DFT results

Q: What does PET-MAD, harmonic, on a structure that the potential relaxed and DFT didn't give for RaRhCuH6 (P63/m)?
A: The lowest optical phonon at Γ (negative if imaginary) by a learned potential is 31 cm⁻¹, the highest phonon at Γ without the LO shift by a learned potential is 1831 cm⁻¹, the lowest phonon among the waves that double the cell (negative if imaginary) by a learned potential is 21 cm⁻¹, the most imaginary phonon (negative, or 0 if there is none) by a learned potential is 0 cm⁻¹, the top of the phonon spectrum by a learned potential is 1832 cm⁻¹ and the mean phonon frequency by a learned potential is 711 cm⁻¹.

Task: estimate the r2SCAN+U+rVV10 result for Na2FeI4 (Amm2).
Answer: net magnetic moment 0.00 μB per atom

Task: estimate the HSE result for BiIn₂Te₄ (bismuth indium telluride) (I4/m).
Answer: theoretical band gap 0.95 eV

Q: What does r2SCAN+U give for InTiO₃ (indium titanium oxide) (P6₃/mmc)?
A: The formation energy is -2.46 eV per atom.

Q: What does r²SCAN give for Ni2Pd9AgTe2 (P4/mmm)?
A: The density is 10.31 g/cm³, the energy above competing phases is 48 meV/atom, the cohesive energy is 3.96 eV/atom and the states at Fermi level is 0.38 per eV per atom.

Q: What does r²SCAN give for the intermetallic Co₆RhPt (1 1 1) surface (Fm3̄m)?
A: The surface energy is 2.13 J/m².

Task: estimate the the learned potential PET-OMATPES, at its own relaxed structure and not DFT's result for Mg3Ni (P63/mmc).
Answer: volume in a learned potential, at its own relaxed structure 18.01 Å³ per atom, formation energy in a learned potential, at its own relaxed structures -0.022 eV per atom and energy above rivals in a learned potential, at its own relaxed structures 67 meV per atom

Q: What does r2SCAN+rVV10 give for AgCuSF₆ (P2₁)?
A: The formation energy is -1.60 eV per atom.

Q: What does r²SCAN give for the (1 3 0) surface of Pt₃Ge₂ (platinum germanide) (Cmcm)?
A: The work function is 5.00 eV.

Q: What does r2SCAN+rVV10 give for the (1 1 0) surface of InSn₃Sb (indium tin antimonide) (C2/m)?
A: The surface energy is 0.74 J/m².

Task: estimate the r²SCAN result for the TiNb₄Te₂S₆ (1̄ 1 1) surface (P1̄).
Answer: surface energy 0.47 J/m²

Q: What does GGA-PBEsol give for Nb3MnZn2C (Fd-3m)?
A: The formation energy is -0.30 eV per atom.

Task: estimate the r2SCAN+rVV10 result for SnSbTe (P3̄m1).
Answer: bulk modulus 48 GPa

Task: estimate the r²SCAN result for intermetallic Mn₃Ni₂Be₂₀Al₅ (Cmc2₁).
Answer: bulk modulus 132 GPa

Task: estimate the r²SCAN result for intermetallic Rh₃Sn (Pmmn).
Answer: net magnetic moment 0.00 μB per atom

Task: estimate the r²SCAN result for the ordered V₃In₀.₅Ga₀.₅ (1 1 0) surface (Pm3̄).
Answer: work function 3.69 eV

Q: What does r²SCAN give for Zr₃Mo₂Co₂Si₂ (zirconium molybdenum cobalt silicide) (P4/nmm)?
A: The density is 7.32 g/cm³, the energy above competing phases is 112 meV/atom, the cohesive energy is 5.72 eV/atom and the states at Fermi level is 0.62 per eV per atom.

Q: What does r²SCAN give for Ge₃N₄ (Imma)?
A: The density is 6.52 g/cm³, the energy above competing phases is 147 meV/atom and the cohesive energy is 4.42 eV/atom.
Measurements on Ge3N4 (hexagonal) find a density of 5.25 g/cm³ (powder, 298 K).

Q: What does r²SCAN give for MnFeHfN₃ (manganese iron hafnium nitride) (Pm)?
A: The formation energy is -0.91 eV per atom.

Task: estimate the PBEsol+DMFT at 600 K with a fixed double counting, paramagnetic result for intermetallic YZrCo₄ (F4̄3m) (double counting: fixed, bands: pbesol, kelvin: 600).
Answer: paramagnet's gap by DMFT 0.0 eV, mass enhancement by DMFT 1.41, electronic heat capacity coefficient γ by DMFT, per formula unit 21.1 mJ/(mol K²), paramagnet's largest lasting local moment along one axis by DMFT 0.24 μB and largest instantaneous local moment along one axis by DMFT 1.47 μB

Task: estimate the a fit to the RPA's screening (on r2SCAN's bands) result for BaSrYTaO₆ (P2₁).
Answer: inverse range of the screening 1.40 Å⁻¹

Task: estimate the r2SCAN+DMFT at 600 K with a fixed double counting result for intermetallic W₇Cr (Im3̄m) (double counting: fixed, bands: r2scan, kelvin: 600).
Answer: magnetic ions' share of the states at the poorer edge of the gap by DMFT, taken as 0 if there is no gap or a wide band sets it 0.00 %

Q: What does r²SCAN give for Zr₉B₁₀N₄ (P6̄m2)?
A: The shear modulus is 206.9 GPa and the Young's modulus is 486 GPa.

Task: estimate the r²SCAN result for the (2 0 1) surface of Mn₂Co₄B₃ (manganese cobalt boride) (Pmma).
Answer: work function 4.28 eV

Q: What does r²SCAN give for the (1 1 1) surface of Cs₂S (cesium sulfide) (Fm3̄m)?
A: The ionization potential is 2.72 eV.

Q: What does r2SCAN+rVV10 give for Cu₄Mo₄S₇ (copper molybdenum sulfide) (Pc) (NSP calculation)?
A: The density is 5.91 g/cm³, the cohesive energy is 4.72 eV/atom and the states at Fermi level is 0.212 per eV per atom.

Task: estimate the r2SCAN+U result for Mn₃Fe₉O₁₆ (manganese iron oxide) (Pm).
Answer: density 4.97 g/cm³ and energy above competing phases 4 meV/atom

Q: What does r2SCAN+rVV10 give for AgAuO·H₂O (P2₁)?
A: The density is 8.08 g/cm³, the energy above competing phases is 47 meV/atom, the cohesive energy is 3.47 eV/atom and the states at Fermi level is 0.02 per eV per atom.

Q: What does r²SCAN give for Ba₃FeWN₅ (barium iron tungsten nitride) (Pnma)?
A: The density is 6.51 g/cm³, the energy above competing phases is -31 meV/atom and the cohesive energy is 5.24 eV/atom.

Q: What does r²SCAN give for TiMnCo₄Ge₂ (titanium manganese cobalt germanide) (Amm2)?
A: The bulk modulus is 190 GPa.

Q: What does r²SCAN give for AuGeN (R3m)?
A: The volume is 14.6 Å³ per atom.

Task: estimate the r²SCAN result for the (2 1 1) surface of CrMn₂Co₃B₃ (chromium manganese cobalt boride) (Pmma).
Answer: surface energy 2.95 J/m²